When rhombohedral UTl2CsCl6 (space group R3) is calculated with r2SCAN+U, the average volume per atom is 38.2 Å³/atom.
When orthorhombic VBr2Cl (space group Cmcm) is calculated with HSE06 hybrid DFT, the calculated smallest direct band-gap energy Eg,dir is 2.63 eV.